At the HSE06 + spin-orbit coupling level, the interface of Ga0.75Al0.25As with In0.1875Ga0.8125As0.75Sb0.25 on a (001) GaAs substrate shows an electron barrier from Ga0.75Al0.25As into In0.1875Ga0.8125As0.75Sb0.25 of -0.291 eV, a hole barrier from Ga0.75Al0.25As into In0.1875Ga0.8125As0.75Sb0.25 of -0.607 eV, a theoretical bandgap of Ga0.75Al0.25As of 1.62 eV and a theoretical bandgap of In0.1875Ga0.8125As0.75Sb0.25 of 0.726 eV.

At the r²SCAN+rVV10 level, a cubic GeTe(111)/Ca2AsI(0001) stack shows an ideal work of separation (W_sep) of 0.253 J/m^2, a minimum interfacial distance of 3.76 angstrom and a dipole-induced potential shift at the interface of -0.431 eV.

At the r²SCAN+rVV10 level, a RuO2(100)/ZrRh3(110) stack shows an ideal work of separation (W_sep) of 3.18 J/m^2, a minimum interfacial distance of 2.00 angstrom and a work function difference (RuO2 minus ZrRh3) of 1.84 eV.

At the r²SCAN+rVV10 level, Fm-3m LiF(100) on R-3m Ca2AsI(10-14) shows an ideal work of separation (W_sep) of 0.323 J/m^2, a minimum interfacial distance of 2.38 angstrom and a dipole-induced potential shift at the interface of -0.872 eV.